DFT results

Formula  Space group  Case  Functional  Remark  Result
amorphous In-Ga-Zn oxide (In:Ga:Zn = 1:2:1)  -  metal with a share of the trapped electrons at an O vacancy holding one H (charge -1; with two electrons trapped on metals)  LAK on r²SCAN geometries  such values missed their lab check, which had only other elements; a learned potential made the glass; some sites may ionize in a larger cell; some sites aren't minima in HSE06; some sites include a lasting rearrangement of the glass; most sites are probably less stable than at charge +1  unsigned ¹¹⁵In QCC (C_Q), avg. of 11 In sites 317 MHz; magnitude of the ¹¹⁵In NQCC C_Q, lowest of 11 In-occupied sites 105 MHz; maximum magnitude of the ¹¹⁵In quadrupolar coupling constant C_Q over 11 In sites 395 MHz; 1σ dispersion in the magnitude of C_Q (e²qQ/h) for ¹¹⁵In over 11 indium sites 83 MHz
germanium (Ge)  -  Se substitutional, at the measured lattice, charge 0, atom: Ge with 3 Ge at 2.44 Å and 1 Se at 2.58 Å, 2.6 Å from the defect  r²SCAN  -  ground-state q$_{Bader}$(Ge) 0.13 e; Ge Bader charge variation ΔQ with respect to the perfect lattice 0.13 e
hydroxylated MgO(111) with 13.1 bridging OH per nm²  -  reaction OH* + aniline → NHPh* + H2O (surface group's replacement), 0.91 nm² supercell  ωB97M-V//r²SCAN+rVV10  not checked against measurements; includes a rearrangement after desorption; the product isn't quite the equation's  ΔE$_{des}$ of the gaseous product -1.04 eV
SiCl$_{2}$CH$_{3}$* → CH$_{3}$* + SiCl$_{2}$* on Ni(111)  -  -  r²SCAN+rVV10//rev-vdW-DF2  not checked against measurements  reaction energy E$_{rxn}$, non-interacting separate adsorbates 0.19 eV
layered hexagonal (held flat) Ga0.75Sc0.25N with In on 8.33% of the cation sites  -  stress-free, one quasi-random Ga32Sc12In4N48 cell  r²SCAN+rVV10  -  unit-cell volume per cation site 23.71 Å^3; c/a 1.336
W native oxide, modeled as a-WO$_{3}$ with 4.1 OH/nm²  -  reaction [C4H9O3P]H* + MoCl5 → [C4H9O3P]MoCl4* + HCl at a full inhibitor layer of butylphosphonic acid (bound by BuPO3H2 + OH* → PC4H10O3* + H2O; 1.4 per nm²), at a gas pressure of 10 Pa, in a 1.46 nm² simulation cell  transition-state theory on rev-vdW-DF2//r²SCAN+rVV10  not checked against measurements; no saddle was found; one patch of a glass that a learned potential made; the products lie above the transition state; with estimated vibrations  log10 of the reactive sticking probability at 400 °C -5.2
bare Mo(110)  -  tricarbonyl(trimethylenemethane)ruthenium adsorbed on a full inhibitor layer of trimethoxy(propyl)silane (bound by Si(nPr)(OMe)3 → SiC5H13O2* + CH2O* + ½ H2; 2.0 per nm²), 1.54 nm² cell, gas at 10 Pa  transition-state theory on rev-vdW-DF2//r²SCAN+rVV10  not checked against measurements; with estimated vibrations  log10 of the equilibrium site occupancy (fraction of sites) by the intact molecule at 250 °C, neglecting reactions -8.8
Σ55 (9-52)[11-2] symmetric tilt grain boundary in fcc Cu  -  -  RPBE  the same calculation in r2SCAN missed its lab check; may depend on the cell's size  grain boundary energy 0.704 J/m2
sinoite (disilicon dinitride oxide)  -  Cl in an interstitial position  HSE06  a lower state may be missing; the host's gap may be too narrow; this method missed its lab check  ε(0/+1) − E$_{v}$ 1.55 eV; donor ionization energy (0/+1) 5.05 eV; acceptor ionization energy (−1/0) 1.82 eV; E$_{c}$ − ε(−1/0) 4.78 eV
tantalum (Ta)  No. 229  F in an interstitial position  r²SCAN  not checked against measurements  site energy of F relative to its most favourable site, E$_{f}$ − E$_{f}$,min 0.00 eV
gaseous AsCl2(NHtBu)  -  name: (tert-butylamino)dichloroarsine  ωB97M-V//ωB97X-D3(BJ)  not checked against measurements; the ion is at best metastable  ionization energy (adiabatic) 8.63 eV
gaseous osmium tetroxide (OsO4)  -  O atom (bonded to Os; one of 4 alike), isolated molecule  PBEsol ΔSCF on r²SCAN+rVV10 geometries  its lab check passed, but lacked some of these elements  O 1s XPS binding energy on the vacuum scale with single-line experimental calibration 539.47 eV; O 1s core-level shift with respect to O bound to 2 H atoms in gaseous H$_{2}$O -0.43 eV
bixbyite In2O3  Ia-3  Fe on In's site, in its lowest form at each charge  HSE06  the supercell may bias an open shell's anisotropy; not checked against measurements  slope of defect formation energy vs. (001) biaxial tensile strain, charge state +2, Fermi level at VBM 95 meV/%; strain derivative of the defect formation energy for uniaxial stress along [110] (tensile strain positive), charge state +2, E$_{F}$ at the VBM, minimum over defect orientations 4 meV/%; maximum strain derivative of the defect formation energy over orientations, uniaxial tension along [110], charge state +2, Fermi level at the VBM 60 meV/%
a-InGaZnO$_{4}$ (cooling rate 270 K/ps)  -  O atom (bonded to 4 In; 3.43 Å from the defect) at interstitial H (charge -1; as H on metal; nearest metals In at 1.8 Å, In at 1.9 Å, In at 2.6 Å, Zn at 3.2 Å and In at 3.6 Å)  LAK on r²SCAN geometries  such values missed their lab check; a learned potential made the glass; usually not the lowest form at this charge  ¹⁷O quadrupolar coupling constant C_Q -1.39 MHz
Al–Br bond cleavage in adsorbed AlBr on W(110), leaving Al* and Br*  -  -  optB88-vdW//rev-vdW-DF2  the same calculation in rev-vdW-DF2 missed its lab check; an earlier saddle may be higher  forward barrier E$_{a}$,fwd, referenced to the adsorbed reactant 0.28 eV; apparent activation energy relative to the gas-phase reactant -2.50 eV
SiBrCl$_{2}$–MoSi$_{2}$(110) adsorption system (tetragonal substrate, molybdenum/silicon surface termination)  -  -  rev-vdW-DF2  this method missed its lab check  reaction energy of formation from gaseous HCl, SiH$_{4}$, HBr and H$_{2}$ -4.24 eV
gas-phase reaction GaH2Br → GaH2 + Br  -  -  CCSD(T)//PBE0-D3(BJ)  not checked against measurements  DH_298 (bond dissociation enthalpy) 389.2 kJ/mol
amorphous In-Ga-Zn oxide (In:Ga:Zn = 1:3:6)  -  O atom (bonded to 1 Ga and 3 Zn; 3.89 Å from the defect) at an O vacancy holding two H (charge 0; as two H on metals; the missing O was bonded to 1 In, 1 Ga and 1 Zn; nearest metals Ga at 2.2 Å, Zn at 2.2 Å, In at 2.3 Å, Zn at 3.3 Å and Zn at 3.5 Å)  r²SCAN  not checked against measurements; a learned potential made the glass; with the core hole its sign may differ  initial-state O 1s binding energy relative to the average for oxygen in the defect-free film 0.19 eV; O 1s BE shift (initial state only, same atom, defective minus pristine) -0.01 eV
isolated Mn⁰–Zn⁰ atom pair  -  projectile: Zn, target: Mn at rest, energy: lab frame, scattering: classical, potential: repulsive part, state: lowest found  scalar-relativistic r²SCAN  not checked against measurements  −(1/N)(dE/dx)_n at E = 219 eV 378 eV Å²; −(1/N)(dE/dx)_n at E = 657 eV 680 eV Å²; −(1/N)(dE/dx)_n at E = 2190 eV 1180 eV Å²; −(1/N)(dE/dx)_n at E = 6570 eV 1850 eV Å²
monoclinic ZrO2  P21/c  B on O's site, on the 4e site with 3 Zr + 1 O neighbours at a mean 2.21 Å  G0W0@r²SCAN + r²SCAN relaxation energies  the host's gap may be too narrow; not converged with the cell's size; not checked against measurements  ε(+1/+3) − E$_{v}$ 3.72 eV
silicon (Si)  -  Sc substitutional, total magnetic moment 1 μB for q = 0 and 0 μB for q = -1  DD-r²SCAN  such values missed their lab check  vertical optical emission energy, conduction band to defect, charge 0 before capture 0.58 eV; vertical photoionisation energy for hole release from charge state 0 0.57 eV
gas-phase dissociation SiEt2Cl → SiEtCl + C2H5  -  -  r²SCAN-D4//ωB97X-D3(BJ)  not checked against measurements  bond dissociation energy at 0 K 2.31 eV
the reaction SiCl3OH* → SiCl3* + OH* on Si-terminated tetragonal WSi2(112)  -  -  optB88-vdW//rev-vdW-DF2  not checked against measurements  reaction energy E$_{rxn}$, non-interacting separate adsorbates -1.13 eV
gas-phase dissociative ionization e⁻ + WF5(SMe) → WF4(SMe)⁺ + F + 2 e⁻  -  -  PBE0-D3(BJ)//ωB97X-D3(BJ)  not checked against measurements  reaction threshold energy from thermochemistry at 0 K 12.49 eV
gas-phase dissociation GeH2(py)⁻ → GeH(py)⁻ + H  -  py: pyridine  ωB97M-V//ωB97X-D3(BJ)  not checked against measurements; spin-contaminated  energy change on dissociation at 0 K 2.84 eV
shorted BaTiO$_{3}$-based FeCAP (P4mm phase, (001) orientation) with Pt(001) electrodes  -  9 cation planes thick, ending in BaO, fcc Pt strained to fit the film, abrupt single-domain model  RPBE on r²SCAN+rVV10 geometries  the same calculation in HSE06 missed its lab check; the film is so thin that its interfaces distort its middle  electron Schottky barrier height with polarization pointing away from the interface 0.51 eV; electron barrier Φ$_{e}$ at the interface with positive bound polarization charge 0.73 eV; depth of the valence-band maximum below the electrode Fermi level (P away from the interface) 1.41 eV; p-type Schottky barrier with polarisation pointing towards the interface 1.19 eV
substitutional defect Sc_Mo in an unsupported 2H-MoSe$_{2}$ sheet one monolayer thick  -  -  HSE06  not checked against measurements  E$_{form}$ (neutral, hcp Sc and bcc Mo references) 0.04 eV
graphene with an adsorbed Mg_3 cluster  -  minimum-energy piled-up or vertical arrangement  r²SCAN+rVV10  the heaped form may be barely stable, or a saddle  minimum intra-cluster Mg-Mg bond length 3.25 Å; distance to the nearest surface C atom 3.82 Å; cluster net charge from Bader analysis 0.10 e; μ$_{spin}$(cluster), Hirshfeld 0.0 μB; adhesion energy from a single-point free-cluster reference at the supported geometry (positive if bound) 0.28 eV
S substituting for Al at the Σ5 (210)[001] symmetric tilt grain boundary in CsCl-type NiAl  -  5.45 solute atoms per nm²  PBEsol + Landauer transport  the same calculation in r2SCAN missed its lab check on pure metals' clean boundaries; may not be converged  ΔRA relative to the clean boundary 0.151 fΩ m²; resistance-area product 0.934 fΩ m²; mean electron reflection probability 48.8 %; areal Landauer conductance 0.5231 ×10¹⁵ S/m²
sixfold-coordinated site on ScF$_{3}$(100)  -  reaction Sc* + 3 F* + 2 SiCl4(g) → Sc vacancy + ScFCl2(g) + 2 SiFCl3(g) at a top Sc atom (originally bonded to 6 F), 1.62 nm² supercell  ωB97M-V//r²SCAN+rVV10  r2SCAN+rVV10 missed its lab check on which materials etch; includes a rearrangement of the surface; the vacancy's form may be peculiar to r2SCAN+rVV10  overall reaction energy per atom removed 3.79 eV
single Mn atom on freestanding monolayer 1H-MoSe$_{2}$ with an O_Se substitutional defect in the upper face  -  TS for passing through the sheet  r²SCAN+rVV10  -  Δz from the sheet mid-plane (positive upward) -0.28 Å; q$_{Bader}$(Mn) 0.74 e; Hirshfeld spin moment of Mn 2.16 μB; total spin moment of the cell 1 μB; distance of closest approach between Mn and O atoms 2.16 Å; distance of closest approach between Mn and Se atoms 2.34 Å
the reaction Co(CH3C(O)CHC(CH2)O)(acac)* → Co(acac)* + CH3C(O)CHC(CH2)O* on Co(0001)  -  acac: acetylacetonate  rev-vdW-DF2  this method puts whole depositions too far uphill  reaction energy E$_{rxn}$, non-interacting separate adsorbates 0.42 eV